Simulation summary

r2SCAN run on TiPdGe (P-62m) (remark: without LO-TO splitting) finished: highest zone-center phonon = 260 cm-1
r2SCAN run on MgVO3 (Cmcm), -0.8% biaxial strain in the (100) plane (remark: without LO-TO splitting) finished: highest zone-center phonon = 1008 cm-1
r2SCAN run on NbW2 (Cmcm, orthorhombic) (remark: without LO-TO splitting) finished: highest zone-center phonon = 260 cm-1
r2SCAN run on InTi5 (P-62m, hexagonal), -0.5% isotropic strain within the (0001) plane (remark: without LO-TO splitting) finished: highest zone-center phonon = 262 cm-1
PBEsol run on RuSiZr (Pnma, orthorhombic) (remark: without LO-TO splitting) finished: highest zone-center phonon = 400 cm-1
PBEsol run on YInSc2Ga2N6 (Cm) (remark: without LO-TO splitting) finished: highest zone-center phonon = 701 cm-1
SevenNet-l3i5 (machine-learned potential) run on Ag2PSe4 (I-42m) (remark: doubtful: it relaxed to a cell whose proportions differ from the given one's by over 8%; without LO-TO splitting) finished: highest zone-center phonon = 372 cm-1
r²SCAN+D3(BJ) run on MgO2Sn (I4mm, tetragonal), +0.5% isotropic strain within the (100) plane (remark: without LO-TO splitting) finished: highest zone-center phonon = 592 cm-1
r2SCAN run on Ag3Br6Lu (R3, rhombohedral) (remark: without LO-TO splitting) finished: highest zone-center phonon = 172 cm-1
rVV10 run on Al2Mg2SeTe4 (P-3m1, trigonal), ε_[1-100] = +1%, uniaxial (remark: without LO-TO splitting) finished: highest zone-center phonon = 387 cm-1
PBEsol run on CuFr5O2Se (P4/mmm, tetragonal) (remark: without LO-TO splitting) finished: highest zone-center phonon = 610 cm-1
PBEsol run on tantalum heminitride (P6_3/mmc, hexagonal), at the lattice parameters of Mo2N (remark: without LO-TO splitting) finished: highest zone-center phonon = 726 cm-1